DFT (PBEsol) run on Si2S3O (C2, monoclinic) finished: orientationally averaged electronic relative permittivity εr,∞ = 4.584, zero-frequency electronic refractive index (directional average) = 2.141
OFR2 run on MnV2 intermetallic (I41/amd, tetragonal) (remark: doubtful) finished: average DOS within approximately ±0.4 eV of the Fermi level = 1.111 states/eV per atom, DOS spin polarization near EF = -5.97 %, maximum site-projected spin moment = 2.838 μB
r2SCAN meta-GGA run on CaMgGe (calcium magnesium germanide) (P63mc, hexagonal), at the lattice parameters of CaMgSn (remark: doubtful: the gap is so narrow that the bands may be crossed or inverted) finished: calculated smallest direct gap = 0.817 eV
DFT (PBEsol) run on cesium hexafluorotantalate (Fm-3m, cubic) finished: orientationally averaged electronic relative permittivity εr,∞ = 1.728, zero-frequency electronic refractive index (directional average) = 1.315, birefringence n∥ − n⊥ relative to the optic axis = 0.000, lowest zone-centre optic mode frequency (negative when imaginary) = 17.13 1/cm
mBEEF run on Hg2CdTe3 (mercury cadmium telluride) (Imm2, orthorhombic) finished: V/N = 35.0 Å³ per atom
WC run on AgAl4 intermetallic (I4/mmm, tetragonal) finished: average DOS within approximately ±0.2 eV of the Fermi level = 0.332 states/eV per atom
r2SCAN meta-GGA run on titanium dioxide-II (Pbcn, orthorhombic), under +1.8% shear between [001] and [100] finished: static k value = 65.4 [lab value: unstrained TiO2 (tetragonal): static permittivity 100 (at 1 MHz)]
DFT (PBEsol) run on In3GaAlN5 (indium gallium aluminum nitride) (Cm, monoclinic) finished: V/N = 13.5 Å³ per atom
DFT (PBEsol) run on Hf6ZrTiPd4 intermetallic (I4mm, tetragonal) finished: calculated E_gap = 0.00 eV
DFT (PBEsol) run on Ru2CuAl3 intermetallic (P3m1, trigonal), at the lattice parameters of Ag2CuAl3 finished: e-ph resistivity at room temperature (I ∥ ab) = 66.31 μΩ-cm, c-axis resistivity due to electron-phonon scattering at room temperature = 338.9 μΩ-cm, dimensionless electron–phonon coupling λel-ph = 0.927, electron mean free path λ (300 K) = 2.362 nm
HSE06 hybrid DFT run on ordered Ti0.5Zr0.5Si (C2/m, monoclinic) (remark: doubtful: it includes the strain energy of another functional's geometry) finished: heat of formation = -0.53 eV/atom
DFT (PBEsol) run on NbTiN (niobium titanium nitride) (P31m, trigonal) (remark: doubtful) finished: e-ph resistivity at room temperature (I ∥ ab) = 68.11 μΩ-cm, c-axis resistivity due to electron-phonon scattering at room temperature = 53.68 μΩ-cm, dimensionless electron–phonon coupling λel-ph = 0.280, electron mean free path λ (300 K) = 4.981 nm
r2SCAN meta-GGA run on Ti5MoSb2 (titanium molybdenum antimonide) (P-4m2, tetragonal) finished: calculated E_gap = 0.00 eV
PET-MAD-S 1.6 (machine-learned potential) run on ordered Zn0.5Hg0.5S (I-42d, tetragonal) finished: C44 = 31.11 GPa, maximum zone-centre vibrational frequency of the computational cell = 308.6 1/cm, ν_VRH = 0.350, longitudinal acoustic velocity (polycrystalline average) = 3.904 km/s, shear sound speed (polycrystalline) = 1.877 km/s, θD from the mean sound velocity = 222.4 K
PET-OMAD-S+D3(BJ) (machine-learned potential) run on Cd2Zn2S3Te (R3m, rhombohedral) finished: G_VRH = 18.31 GPa, VRH-averaged elastic modulus E = 50.08 GPa, C11 = 87.99 GPa, C12 = 48.15 GPa, C13 = 43.74 GPa, C33 = 124.0 GPa
HSEsol run on Fr2AsOCl4F (I4mm, tetragonal), -2.4% uniaxial deformation along [001] (remark: without LO-TO splitting) finished: top zone-centre optical mode = 876 1/cm